Computed values

At the LDA level, ScNbC2 [P63/mmc] shows an average DOS within approximately ±0.4 eV of the Fermi level of 0.273 states/eV per atom. According to r²SCAN, Ti2Zn3Rh3 [R-3m] (1 + 1 superlattice) has an average DOS within approximately ±0.4 eV of the Fermi level of 0.829 states/eV per atom. According to AM05, CdSc2O [R-3m] has an average DOS within approximately ±0.4 eV of the Fermi level of 0.604 states/eV per atom. At the LDA level, MgNbCo2 [Fm-3m] shows an average DOS within approximately ±0.4 eV of the Fermi level of 0.842 states/eV per atom, a spin polarisation in the vicinity of the Fermi level of 11.80 % and a maximum spin magnetic moment on a single atom of 0.302 μ_B. At the GGA-PBEsol level, Cu5Pt5InPb [Pmmm] (1 + 1 superlattice) shows an average DOS within approximately ±0.4 eV of the Fermi level of 0.336 states/eV per atom. At the rev-vdW-DF2 level, NbVSe4 [R3m] (1 + 1 superlattice) shows an average DOS within approximately ±0.4 eV of the Fermi level of 0.541 states/eV per atom, a spin polarisation in the vicinity of the Fermi level of -15.70 % and a maximum spin magnetic moment on a single atom of 0.709 μ_B. According to r²SCAN, Cu4SnGeS2Te4 [Pmm2] (1 + 1 superlattice) has an average DOS within approximately ±0.4 eV of the Fermi level of 0.272 states/eV per atom. At the MS0 level, TiTaCu [P4/nmm] shows an average DOS within approximately ±0.4 eV of the Fermi level of 0.874 states/eV per atom. At the r²SCAN+D3(BJ) level, AlSb [P63/mmc] shows an average DOS within approximately ±0.4 eV of the Fermi level of 0.319 states/eV per atom. At the HISS level, YGe3 [Cmcm] shows an average DOS within approximately ±0.4 eV of the Fermi level of 0.255 states/eV per atom. According to r²SCAN, PdPtTe2 [P-6m2] (4 + 4 superlattice) (remark: doubtful: the k-mesh, or the interpolation on it, may be too coarse) has an average DOS within approximately ±0.4 eV of the Fermi level of 0.529 states/eV per atom. According to rev-vdW-DF2, TiAlRu [Pmmm] (1 + 1 superlattice) has an average DOS within approximately ±0.4 eV of the Fermi level of 0.746 states/eV per atom. According to MS-PBEl, MgAgHf2Zr2Pd2 [P4mm] (3 + 3 superlattice) has an average DOS within approximately ±0.4 eV of the Fermi level of 0.540 states/eV per atom. At the GGA-PBEsol level, NiAs-type AlAs shows an average DOS within approximately ±0.4 eV of the Fermi level of 0.240 states/eV per atom. At the v2-sregTM level, AuIn4Sb [R-3m] shows an average DOS within approximately ±0.4 eV of the Fermi level of 0.420 states/eV per atom. At the r²SCAN level, Nb2Fe3Pt3 [Pmmm] shows an average DOS within approximately ±0.4 eV of the Fermi level of 0.520 states/eV per atom, a spin polarisation in the vicinity of the Fermi level of -50.94 % and a maximum spin magnetic moment on a single atom of 2.684 μ_B. At the vdW-DF level, HfZrNi2Au2Si4 [P-4m2] (1 + 1 superlattice) shows an average DOS within approximately ±0.4 eV of the Fermi level of 0.370 states/eV per atom. At the SCAN level, Y2PdPb [P21/m] shows an average DOS within approximately ±0.4 eV of the Fermi level of 0.417 states/eV per atom. At the MS2 level, TiTaV2Ge2 [P4mm] shows an average DOS within approximately ±0.4 eV of the Fermi level of 0.476 states/eV per atom. According to r²SCAN, TiCo2CuAl2 [Amm2] has an average DOS within approximately ±0.4 eV of the Fermi level of 0.522 states/eV per atom. At the r²SCAN level, Pt4CoNi [P4/nmm] shows an average DOS within approximately ±0.4 eV of the Fermi level of 0.871 states/eV per atom, a spin polarisation in the vicinity of the Fermi level of -53.22 % and a maximum spin magnetic moment on a single atom of 2.260 μ_B. According to rMS-RPBEl, Gd2MoO2 [I4/mmm] has an average DOS within approximately ±0.4 eV of the Fermi level of 0.436 states/eV per atom, a spin polarisation in the vicinity of the Fermi level of -48.16 % and a maximum spin magnetic moment on a single atom of 6.847 μ_B. At the GGA-PBEsol level, Hf2TaNbSi2 [Pma2] (2 + 2 superlattice) shows an average DOS within approximately ±0.4 eV of the Fermi level of 0.527 states/eV per atom. According to SCAN+rVV10, CaF2-type PtAl2 has an average DOS within approximately ±0.4 eV of the Fermi level of 0.372 states/eV per atom. At the r²SCAN level, AgHgAlGaO4 [P3m1] (1 + 1 superlattice) shows an average DOS within approximately ±0.4 eV of the Fermi level of 0.282 states/eV per atom. According to LDA, Ti4GeBCP [P3m1] (1 + 1 superlattice) has an average DOS within approximately ±0.4 eV of the Fermi level of 0.496 states/eV per atom. At the OFR2 level, CoNi3Al2 [Cm] shows an average DOS within approximately ±0.4 eV of the Fermi level of 0.810 states/eV per atom, a spin polarisation in the vicinity of the Fermi level of -25.41 % and a maximum spin magnetic moment on a single atom of 1.106 μ_B. At the v2-sregTM level, CoCuPtAl2 [Pmm2] (1 + 1 superlattice) shows an average DOS within approximately ±0.4 eV of the Fermi level of 0.521 states/eV per atom. At the HSE level, CdHgSn2Se2 [Pmma] (2 + 2 superlattice) (remark: doubtful) shows an average DOS within approximately ±0.4 eV of the Fermi level of 0.145 states/eV per atom. At the TM level, TiCo2Cu [P4/mmm] shows an average DOS within approximately ±0.4 eV of the Fermi level of 0.557 states/eV per atom, a spin polarisation in the vicinity of the Fermi level of -64.97 % and a maximum spin magnetic moment on a single atom of 0.587 μ_B. According to BEEF-vdW, Y6HfTiO2 [Pmma] (2 + 2 superlattice) has an average DOS within approximately ±0.4 eV of the Fermi level of 1.170 states/eV per atom. At the r²SCAN+D3(BJ) level, NbSeS [P3m1] (3 + 3 superlattice) shows an average DOS within approximately ±0.4 eV of the Fermi level of 0.703 states/eV per atom, a shear modulus (VRH average) of 28.37 GPa, a VRH-averaged elastic modulus E of 71.58 GPa and a Poisson's ratio (Voigt–Reuss–Hill average) of 0.262.